| Crystal | Symmetry | Case | Method | Remark | Result |
|---|---|---|---|---|---|
| individual tungsten adatom on a two-monolayer pseudomorphic zinc film on Cu(111) | - | - | r²SCAN+rVV10 | not checked against measurements; the adatom is metastable, as it's lower once it enters or rearranges the surface; functionals disagree on its spin; the added element's arrangement is assumed | lowest hopping diffusion barrier 0.740 eV |
| AlGaSb2 | P-4m2 | point defect Ni_i, chemically ordered alloy | DD-RSH-CAM | a lower state may be missing; this method missed its lab check | maximum stable charge state, q_max 1 e; q_min (lowest stable charge state) 0.00 e |